BiTh in R-3m, +2% uniaxial strain along [0001], other dimensions held
functional: LDA
density of states within about 0.2 eV of the Fermi level: 1.049 states/eV per atom
mean Fermi velocity: 5.605 10⁵ m/s

Al4V in Im-3m
functional: GGA-PBEsol
net magnetic moment: 0.20 μB/atom

C6FI2N3O6 in C2, at 2 GPa
functional: rVV10
remark: doubtful: two programs disagree under rVV10
hole mass (harmonic mean over directions): 3.785 m_e

SrAgAsS4 in I-4, on the lattice of BaAgAsS4
functional: HSE06+BSE
binding energy of the lowest direct exciton: 0.778 eV
energy of the lowest bright exciton: 2.281 eV

InGaPAs in Pmm2
functional: GGA-PBEsol
calculated band gap: 0.26 eV

In2Te in Cm
functional: GGA-PBEsol
formation energy: -0.13 eV/atom
measured: In2Te (phase not stated): formation enthalpy -19.1 kcal/mol (298 K)

Mn3Tl2Se4 in Fmmm
functional: MACE-MPA-0 (machine-learned potential)
remark: not the ground state; doubtful: it relaxed to a cell whose proportions differ from the given one's by over 8%; without LO-TO splitting
highest zone-center phonon frequency: 263 cm-1

double perovskite Sr2AlTaO6 in Fm-3m, +1% uniaxial strain along [110]
functional: HSE
onset of strong absorption (10 per μm): 5.493 eV
reflectance at 589 nm: 11.62 %
refractive index at 589 nm: 2.034
extinction coefficient at 589 nm: 0.000
refractive index at 193 nm: 2.283
extinction coefficient at 193 nm: 1.659

IrHgTe4 in P2/m
functional: v2-sregTM
density of states within about 0.2 eV of the Fermi level: 0.454 states/eV per atom

RbLiZnS2 in I-4m2
functional: HSE
calculated smallest direct gap: 3.656 eV

TaNb7 in Immm, on the lattice of TaMo7
functional: HISS
density of states within about 0.2 eV of the Fermi level: 1.050 states/eV per atom

In5Ni4 in I4/mmm
functional: r²SCAN
formation energy: 0.23 eV/atom

W4VSi3 in I4/mcm
functional: GGA-PBEsol
volume: 13.8 Å³/atom

Na2TaVS4 in P-6
functional: GGA-PBEsol
onset of strong absorption (10 per μm): 1.304 eV
reflectance at 589 nm: 38.59 %
refractive index at 589 nm: 2.842
refractive index at 193 nm: 2.054
extinction coefficient at 193 nm: 1.766

CdNaI3 in R-3
functional: MACE-MPA-0 (machine-learned potential)
formation energy: -0.98 eV/atom

Cd2Pb2SeTe3 in Pmm2
functional: r²SCAN
formation energy: -0.48 eV/atom

C12H16Cl2AuN4O2 in P-1, +0.8% biaxial strain in the (001) plane
functional: r²SCAN+D3(BJ)
calculated band gap: 0.00 eV

Nb7Ge in I4/mmm, +1.5% uniaxial strain along [110]
functional: GGA-PBEsol
volume: 17.2 Å³/atom

HfGeO4 (hafnium germanate) in Cmmm
functional: r²SCANh
calculated band gap: 3.20 eV

AlYLu2O6 in R-3, on the lattice of La2YAlO6
functional: MS2
hole mass (harmonic mean over directions): 1.517 m_e

Pt4Rh5 in I4/mmm, +1.5% uniaxial strain along [110]
functional: r²SCAN
density of states within about 0.2 eV of the Fermi level: 1.698 states/eV per atom
energy relative to the unstrained cell: 2.556 meV/atom
uniaxial stress, positive in tension: 3.804 GPa

Cs2RbKCd4P4 in C2/m, +1% biaxial strain in the (010) plane
functional: r²SCAN
lattice constant a: 23.42 Å
lattice constant b: 4.402 Å
lattice constant c: 7.736 Å
density: 4.251 g/cm³
mean distance to the nearest neighbour: 2.950 Å
shortest distance from Cd to its first shell of neighbours: 2.556 Å

SrIr3Ga2 in P6/mmm
functional: r²SCAN
volume: 17.8 Å³/atom

Nb2PdS4 in C2/m
functional: r²SCAN
remark: without LO-TO splitting
highest zone-center phonon frequency: 393 cm-1

YGe3 in Cmcm, at 4 GPa
functional: r²SCAN
volume: 19.7 Å³/atom

Mg5Ni6Al in Immm
functional: EAM (force field)
remark: without LO-TO splitting
highest zone-center phonon frequency: 365 cm-1

AgAuTi2 in Pmm2
functional: SCAN+rVV10
remark: doubtful: it includes the strain energy of another functional's geometry
energy relative to the Pmma structure: 17.03 meV/atom

Al2Pd2FeMnTi2 in P-4m2
functional: LDA
formation energy: -0.58 eV/atom

Ga2Ni2S5 in P63/mmc
functional: rev-vdW-DF2
density of states within about 0.4 eV of the Fermi level: 0.471 states/eV per atom

NiLaCd2 in Cmcm, +1.5% uniaxial strain along [010]
functional: GGA-PBEsol
volume: 21.0 Å³/atom

Al3CuTi2 in P63/mmc, +2.4% shear strain between [11-20] and [0001]
functional: HSE
density of states within about 0.4 eV of the Fermi level: 0.360 states/eV per atom
spin polarisation near the Fermi level: -33.84 %
largest spin moment on one atom: 0.821 μB

HgCd4Se2Te3 in R3m, at 1 GPa
functional: HSE
calculated smallest direct gap: 0.783 eV